Computed values

CuAg₅Sc₆ [Immm] / DFT (r2SCAN) / DOS near EF (about ±0.4 eV) 0.803 states/eV per atom
ZrLa₆O₁₂ [R3̄], neutral native lanthanum interstitial (Laᵢ), 38-atom cell / SG4 / DOS near EF (about ±0.4 eV) 0.753 states/eV per atom
ScCaS₂ [R3̄m] / MGGAC / DOS near EF (about ±0.4 eV) 0.408 states/eV per atom
PbSn₃Rh₂ [Fmm2] / OFR2 / DOS near EF (about ±0.4 eV) 0.448 states/eV per atom
YAlSn2 [P4/mmm], neutral Sn vacancy, 32-atom cell / AM05 / DOS near EF (about ±0.4 eV) 0.483 states/eV per atom
Pd₂CsF₅ [C2/c], neutral hydrogen at an interstitial site (Hᵢ), 32-atom cell / SG4 / DOS near EF (about ±0.4 eV) 0.333 states/eV per atom
TiHfSe₂Te₂ [P3m1], antimony substitutional on tellurium (Sb_Te) (site 1 of 4), 1 in 12 / SCAN+rVV10 / DOS near EF (about ±0.4 eV) 0.368 states/eV per atom
Hf4Ti4NiPd3 [Pm] / DFT (r2SCAN) / DOS near EF (about ±0.4 eV) 0.944 states/eV per atom / mixing enthalpy with respect to Pnma HfTiNi and Pnma HfTiPd 2.628 meV/atom
Y₆Ge₂Se₃S [P1̄], neutral selenium vacancy (V_Se) (site 2 of 2), 36-atom cell / DFT (r2SCAN) / DOS near EF (about ±0.4 eV) 0.301 states/eV per atom
LaScNiP2 [P63mc], neutral Ni vacancy, 30-atom cell / hybrid DFT (HSE06) (remark: doubtful: the average over energy may be far from the value at the Fermi level itself, and can even change the other way) / DOS near EF (about ±0.4 eV) 0.119 states/eV per atom
Ga₂Pt₂Ca [P4/nmm], neutral platinum on the calcium site (Pt_Ca), 30-atom cell / DFT (r2SCAN) / DOS near EF (about ±0.4 eV) 0.377 states/eV per atom
TaHf₂SSe₅ [P3m1] / HSE06+D3(BJ) / DOS near EF (about ±0.4 eV) 0.215 states/eV per atom